First-principles data

Crystal	Space group	Case	Method	Remark	Result
ZnMoO4	P2/c	-1.5% uniaxial strain along [001]	DFT (PBEsol)	-	energy relative to the unstrained cell 1.463 meV/atom; uniaxial stress, positive in tension -2.874 GPa
geikielite (MgTiO3)	R-3	-1.2% uniaxial strain along [1-100]	CHGNet 0.3.0 (machine-learned potential)	-	energy relative to the unstrained cell 0.829 meV/atom; uniaxial stress, positive in tension -2.108 GPa
BiNa₂Te₄Y	P2/m	+1% biaxial strain in the (100) plane	PET-OMAD-S+D3(BJ) (machine-learned potential)	-	energy relative to the unstrained cell 0.897 meV/atom; mean in-plane stress, positive in tension 0.476 GPa
aluminum antimonide (AlSb)	P6₃/mmc	+2% biaxial strain in the (0001) plane	hybrid DFT (HSE06)	doubtful	energy relative to the unstrained cell 5.207 meV/atom
Ge₅SiW₃	C2	+5.4% shear strain between [001] and [010]	DFT (PBEsol)	-	energy relative to the unstrained cell 13.94 meV/atom; shear stress 5.663 GPa
TiSi4C5	I-4	+3.6% biaxial strain in the (001) plane, other dimensions held	GFN1-xTB (tight binding)	-	energy relative to the unstrained cell 35.01 meV/atom; mean in-plane stress, positive in tension 12.79 GPa
AlGeMn₂	I4mm	-1% uniaxial strain along [110]	SevenNet-l3i5 (machine-learned potential)	-	energy relative to the unstrained cell 0.720 meV/atom; uniaxial stress, positive in tension -1.643 GPa
CsRb2At3	P-3m1	+0.5% biaxial strain in the (0001) plane	MS0	-	energy relative to the unstrained cell 0.078 meV/atom; mean in-plane stress, positive in tension 0.052 GPa
AsRhSe	P2₁3	-1.5% biaxial strain in the (111) plane	DFT (r2SCAN)	-	energy relative to the unstrained cell 6.915 meV/atom; mean in-plane stress, positive in tension -4.284 GPa
HOSeY	P2₁/m	-4.5% biaxial strain in the (001) plane	OFR2	-	energy relative to the unstrained cell 30.43 meV/atom; mean in-plane stress, positive in tension -6.652 GPa
LuMo5	P4/mmm	+1% uniaxial strain along [100]	PET-OMAD-S (machine-learned potential)	-	energy relative to the unstrained cell 1.277 meV/atom; uniaxial stress, positive in tension 2.435 GPa
beta-bismuth tetratitanate	-	-0.5% uniaxial strain along [010]	PET-OMAD-S (machine-learned potential)	-	energy relative to the unstrained cell 0.230 meV/atom; uniaxial stress, positive in tension -1.236 GPa
Al₃InP₂Sb₂	R3m	+1.5% biaxial strain in the (0001) plane	PET-OMat-S (machine-learned potential)	-	energy relative to the unstrained cell 4.530 meV/atom; mean in-plane stress, positive in tension 1.761 GPa
CaSe₄TeZn₄	Imm2	+4.5% shear strain between [100] and [010]	DFT (r2SCAN)	-	energy relative to the unstrained cell 1.952 meV/atom; shear stress 0.534 GPa
Ge₃Si	P3m1	-1% biaxial strain in the (0001) plane	DFT (PBEsol)	-	energy relative to the unstrained cell 2.485 meV/atom; mean in-plane stress, positive in tension -1.878 GPa
AlGa₃P₂Sb₂	C2	-1% biaxial strain in the (100) plane	DFT (r2SCAN)	-	energy relative to the unstrained cell 1.768 meV/atom; mean in-plane stress, positive in tension -1.184 GPa
titania (TiO₂)	Pna2₁	+1% uniaxial strain along [010]	DFT (r2SCAN)	-	energy relative to the unstrained cell 0.278 meV/atom; uniaxial stress, positive in tension 0.374 GPa
AlFeO₂Sr₆	Fm3̄m	-1% uniaxial strain along [111]	MACE-MPA-0 (machine-learned potential)	-	energy relative to the unstrained cell 0.658 meV/atom; uniaxial stress, positive in tension -0.749 GPa
AsNOTh₂	P3m1	+0.5% biaxial strain in the (0001) plane	r²SCAN+D3(BJ)-ATM	-	energy relative to the unstrained cell 0.749 meV/atom; mean in-plane stress, positive in tension 1.202 GPa
Ag₃O₄Sb	P4̄3n	+2% uniaxial strain along [110]	PET-OMat-S (machine-learned potential)	-	energy relative to the unstrained cell 0.225 meV/atom; uniaxial stress, positive in tension 0.376 GPa
SnGeSi4	P3m1	+1.6% uniaxial strain along [0001]	hybrid DFT (HSE06)	-	energy relative to the unstrained cell 2.944 meV/atom; uniaxial stress, positive in tension 2.571 GPa
Sr4SnTe5	I4/mmm	+1.5% uniaxial strain along [001]	MACE-MPA-0 (machine-learned potential)	-	energy relative to the unstrained cell 2.034 meV/atom; uniaxial stress, positive in tension 1.145 GPa
Ca₄Se₅Sr₂Te	C2	+2.25% shear strain between [100] and [010]	SevenNet-l3i5+D3(BJ) (machine-learned potential)	-	energy relative to the unstrained cell 1.094 meV/atom; shear stress 0.558 GPa
zinc-blende CdTe	F-43m	+1.6% uniaxial strain along [110]	DFT (LDA)	-	energy relative to the unstrained cell 1.073 meV/atom; uniaxial stress, positive in tension 0.668 GPa